Crystal & Space group & Theory & Result \\
\hline
Li2WBr6 & R-3 & hybrid DFT (HSE06) & sizes of the largest moments within atomic spheres (W) 1.36 μB \\
tetragonal TlCrBr$_2$F & P4/mmm & hybrid DFT (HSE06) & sizes of the largest moments within atomic spheres (Cr) 3.08 μB \\
triclinic Bi$_2$MnPd$_3$O$_8$ & P-1 & hybrid DFT (HSE06) & sizes of the largest moments within atomic spheres (Mn) 3.17 μB; sizes of the largest moments within atomic spheres (Pd) 0.23 μB \\
monoclinic Ba$_3$CoMn$_2$O$_9$ & C2/m & hybrid DFT (HSE06) & sizes of the largest moments within atomic spheres (Mn) 2.59 μB; sizes of the largest moments within atomic spheres (Co) 0.95 μB \\
monoclinic TlAg$_3$Br$_2$Cl$_6$ & C2/m & hybrid DFT (HSE06) & sizes of the largest moments within atomic spheres (Ag) 0.32 μB; sizes of the largest moments within atomic spheres (Br) 0.25 μB; sizes of the largest moments within atomic spheres (Cl) 0.10 μB \\
triclinic Gd$_5$Mo$_2$O$_{12}$ & P1 & hybrid DFT (HSE06) & sizes of the largest moments within atomic spheres (Gd) 6.88 μB; sizes of the largest moments within atomic spheres (Mo) 0.63 μB \\
tetragonal Ac$_2$CuAlO$_6$ & P4/mmm & hybrid DFT (HSE06) & sizes of the largest moments within atomic spheres (Cu) 1.01 μB; sizes of the largest moments within atomic spheres (O) 0.11 μB \\
triclinic Rb$_2$UBrCl$_6$ & P1 & hybrid DFT (HSE06) & sizes of the largest moments within atomic spheres (U) 1.06 μB \\
trigonal LiBiMnF$_6$ & P-31c & hybrid DFT (HSE06) & sizes of the largest moments within atomic spheres (Mn) 4.26 μB \\
Na2BiCrF8 & Cmmm & hybrid DFT (HSE06) & sizes of the largest moments within atomic spheres (Cr) 2.41 μB \\
orthorhombic Ta$_3$WS$_8$ & Imm2 & hybrid DFT (HSE06) & sizes of the largest moments within atomic spheres (Ta) 0.37 μB \\
tetragonal K$_2$CeNb$_5$O$_{15}$ & P4/mbm & hybrid DFT (HSE06) & sizes of the largest moments within atomic spheres (Ce) 0.95 μB \\
ScWF6 & R-3 & hybrid DFT (HSE06) & sizes of the largest moments within atomic spheres (W) 1.51 μB \\
RbMnVCl6 & C2 & hybrid DFT (HSE06) & sizes of the largest moments within atomic spheres (Mn) 4.49 μB; sizes of the largest moments within atomic spheres (V) 1.76 μB \\
trigonal CaLaOsO$_6$ & P312 & hybrid DFT (HSE06) & sizes of the largest moments within atomic spheres (Os) 0.44 μB \\
lacunar spinel AlMo$_4$S$_8$ & F-43m & hybrid DFT (HSE06) & sizes of the largest moments within atomic spheres (Mo) 0.18 μB \\
monoclinic Na$_2$Co(CO$_3$)(SO$_4$) & P2$_1$ & hybrid DFT (HSE06) & sizes of the largest moments within atomic spheres (Co) 2.60 μB \\
triclinic BiCoVO$_5$ & P-1 & hybrid DFT (HSE06) & sizes of the largest moments within atomic spheres (Co) 2.61 μB \\
monoclinic KLiMnBr$_4$ & P2$_1$/m & hybrid DFT (HSE06) & sizes of the largest moments within atomic spheres (Mn) 4.42 μB \\
tetragonal LiCo$_2$F$_6$ & P4$_2$nm & hybrid DFT (HSE06) & sizes of the largest moments within atomic spheres (Co) 3.19 μB; sizes of the largest moments within atomic spheres (F) 0.12 μB \\
C16H20Cl2CuN8O6 & P-1 & hybrid DFT (HSE06) & sizes of the largest moments within atomic spheres (Cu) 0.70 μB \\
rhombohedral CaNi$_4$O$_8$ & R-3m & hybrid DFT (HSE06) & sizes of the largest moments within atomic spheres (Ni) 1.71 μB \\
monoclinic RbNa$_2$ZrF$_8$ & P2/m & hybrid DFT (HSE06) & sizes of the largest moments within atomic spheres (F) 0.48 μB \\
orthorhombic BaCo(SeO$_3$)$_2$ & Pnma & hybrid DFT (HSE06) & sizes of the largest moments within atomic spheres (Co) 2.64 μB \\